Simulation summary

RPBE//rev-vdW-DF2 run on CHCHCHCHCHCHCHCH(ads) → CHCHCHCHCHCHCCH(ads) + H(ads) on the Cu(111) surface finished: energy barrier for the surface reaction from the adsorbed initial state = 1.56 eV
optB88-vdW//rev-vdW-DF2 run on elementary step MoO(OH)Cl2* + * → MoOCl2* + OH* on Mo(111) (remark: the same calculation in rev-vdW-DF2 missed its lab check) finished: energy barrier for the surface reaction from the adsorbed initial state = 0.41 eV
r2SCAN+rVV10//rev-vdW-DF2 run on *N2H4 → *NH2NH + *H on Ir(111) predosed with fluorine to 13.6 atoms nm⁻², surface cell area 1.03 nm² (remark: the same calculation in rev-vdW-DF2 missed its lab check on clean surfaces' barriers) finished: energy barrier for the surface reaction from the adsorbed initial state = 2.51 eV, reverse activation barrier from the separately adsorbed products = 1.17 eV, transition-state destabilisation relative to the clean surface, both energies referenced to the gas (positive = less stable) = -1.29 eV
rev-vdW-DF2 run on SiF4* → SiF3* + F* on the Si-terminated CoSi2(111) surface (remark: this method missed its lab check) finished: energy barrier for the surface reaction from the adsorbed initial state = 1.04 eV, apparent activation energy relative to the gas-phase reactant = 0.84 eV
RPBE//rev-vdW-DF2 run on Cl–Si bond scission of SiCl* to Cl* + Si* over the Si termination of tetragonal MoSi2(112) (remark: the surface itself rearranges; the saddle has no imaginary mode on a rigid slab; the saddle is mainly another motion than the bond's breaking) finished: energy barrier for the surface reaction from the adsorbed initial state = 0.35 eV
rev-vdW-DF2 run on dissociation of adsorbed CH3CH2OH into adsorbed CH3CHOH and H on Ru(0001) with 1.3 preadsorbed ethylbenzene molecules per nm², 1.59 nm² cell, PhEt: ethylbenzene (remark: this method missed its lab check on clean surfaces' barriers) finished: energy barrier for the surface reaction from the adsorbed initial state = 0.80 eV, reverse activation barrier from the separately adsorbed products = 0.93 eV
RPBE//rev-vdW-DF2 run on the reaction CCCC* → CCC* + C* on Ni/Si-terminated NiSi(111) (remark: the saddle has no imaginary mode on a rigid slab; the surface itself rearranges; the barrier may be too low, as DFT didn't follow the whole path; the barrier may be far too high, as the path may not begin at the reactant's lowest pose) finished: energy barrier for the surface reaction from the adsorbed initial state = 1.77 eV
rev-vdW-DF2 run on surface reaction Al(N(CH3)3)_ad → Al_ad + N(CH3)3_ad on the (111) facet of Ni (remark: this method missed its lab check) finished: energy barrier for the surface reaction from the adsorbed initial state = 0.96 eV
r2SCAN+rVV10//rev-vdW-DF2 run on decomposition SiH3Cl* → SiH3* + Cl* over Ni-terminated δ-Ni2Si(100), indexed with b < a < c (remark: the same calculation in rev-vdW-DF2 missed its lab check; the barrier may be too low, as DFT didn't follow the whole path; it probably has a faster way to split) finished: energy barrier for the surface reaction from the adsorbed initial state = 0.62 eV, apparent activation energy relative to the gas-phase reactant = -1.50 eV
rev-vdW-DF2 run on reaction Ir(Me-amd)* → Ir(CH3NC(CH3)NCH2)* + H* on Al/Ir-terminated IrAl(110), Me-amd: N,N'-dimethylacetamidinate (remark: this method missed its lab check) finished: energy barrier for the surface reaction from the adsorbed initial state = 0.46 eV
RPBE//rev-vdW-DF2 run on dissociation of adsorbed SiH3Cl into adsorbed SiH2Cl and H on the Co/Si-terminated CoSi(100) surface (remark: it probably has a faster way to split) finished: energy barrier for the surface reaction from the adsorbed initial state = 0.35 eV, apparent activation energy relative to the gas-phase reactant = -0.39 eV
optB88-vdW//rev-vdW-DF2 run on the reaction CHCHCHCHCH* → CHCHCH* + C2H2* on Si-terminated MnP-type RhSi(011) (axes b < a < c) (remark: the same calculation in rev-vdW-DF2 missed its lab check) finished: energy barrier for the surface reaction from the adsorbed initial state = 1.17 eV
optB88-vdW//rev-vdW-DF2 run on the reaction AlFI2* → AlI2* + F* on Al-terminated Al3Ta(110) (remark: the same calculation in rev-vdW-DF2 missed its lab check; the top lies below the separated reactants or products) finished: energy barrier for the surface reaction from the adsorbed initial state = 0.66 eV, apparent activation energy relative to the gas-phase reactant = -1.97 eV
rev-vdW-DF2 run on decomposition of adsorbed Al(N(CH3)2)Cl to adsorbed AlCl and N(CH3)2 on the Al/Sc termination of Al3Sc(111) (remark: this method missed its lab check) finished: energy barrier for the surface reaction from the adsorbed initial state = 0.69 eV
rev-vdW-DF2 run on acac ligand loss from Al(C2H5)2(acac)* to give Al(C2H5)2* and acac* on CoAl(110) with Al/Co termination, acac: acetylacetonate (remark: this method missed its lab check; the program warned about an electronic state; DFT didn't follow the whole path) finished: energy barrier for the surface reaction from the adsorbed initial state = 0.92 eV, apparent activation energy relative to the gas-phase reactant = -0.99 eV
RPBE//rev-vdW-DF2 run on fragmentation of adsorbed Al(CH3CH(CH2)CH3)3 into surface-bound Al(CH3CH(CH2)CH3)2 and CH3CH(CH2)CH3 species on the (110) face of NiAl terminated by aluminum and nickel (remark: the reactant is unbound in this method, so this means little) finished: energy barrier for the surface reaction from the adsorbed initial state = 0.24 eV
r2SCAN+rVV10//rev-vdW-DF2 run on the reaction SiClF* → SiCl* + F* on Si/Ti-terminated Ti5Si3(0001) (remark: the same calculation in rev-vdW-DF2 missed its lab check; run without spin, with rev-vdW-DF2's change with spin added; the program warned about an electronic state; the barrier may be too low, as DFT didn't follow the whole path) finished: energy barrier for the surface reaction from the adsorbed initial state = 0.45 eV
optB88-vdW//rev-vdW-DF2 run on AlHI2* -> AlI2* + H* on γ-TiAl(110) with Al termination (remark: the same calculation in rev-vdW-DF2 missed its lab check) finished: energy barrier for the surface reaction from the adsorbed initial state = 0.19 eV, apparent activation energy relative to the gas-phase reactant = -2.06 eV
rev-vdW-DF2 run on elementary step Si2H6_ad → 2 SiH3_ad on Rh(111) with a Cl precoverage of 4.0 × 10¹⁴ atoms/cm², surface cell area 1.01 nm² (remark: this method missed its lab check on clean surfaces' barriers; it may split as it lands; the path may rise further; only an estimate, as no saddle converged; further bonds break past the saddle) finished: energy barrier for the surface reaction from the adsorbed initial state = 0.03 eV
optB88-vdW//rev-vdW-DF2 run on the reaction W((CH3)3CN)2* → W(CH3C(CH2)(CH3)N)((CH3)3CN)* + H* on Si-terminated tetragonal WSi2(112) (remark: the same calculation in rev-vdW-DF2 missed its lab check) finished: energy barrier for the surface reaction from the adsorbed initial state = 1.71 eV
rev-vdW-DF2 run on the reaction SiBr2Cl* → SiBr2* + Cl* on Si-terminated Mo3Si(110) (remark: this method missed its lab check) finished: energy barrier for the surface reaction from the adsorbed initial state = 0.42 eV
optB88-vdW//rev-vdW-DF2 run on reaction Mo((CH3)3CN)2(N(CH3)2)2(NH2)* → Mo((CH3)3CN)2(HN(CH3)2)(N(CH3)2)(NH)* on Mo/N-terminated β-Mo2N(001) (remark: the same calculation in rev-vdW-DF2 missed its lab check; the program warned about an electronic state; a much lower path may exist) finished: energy barrier for the surface reaction from the adsorbed initial state = 2.16 eV
r2SCAN+rVV10//rev-vdW-DF2 run on AlH3(ads) → AlH2(ads) + H(ads) on the W(110) surface (remark: the same calculation in rev-vdW-DF2 missed its lab check) finished: energy barrier for the surface reaction from the adsorbed initial state = 0.02 eV, apparent activation energy relative to the gas-phase reactant = -3.94 eV
rev-vdW-DF2 run on reaction Al(Cp)* → Al* + (Cp)* on Al/Rh-terminated RhAl(110) (remark: this method missed its lab check; DFT didn't follow the whole path) finished: energy barrier for the surface reaction from the adsorbed initial state = 0.96 eV, apparent activation energy relative to the gas-phase reactant = -2.14 eV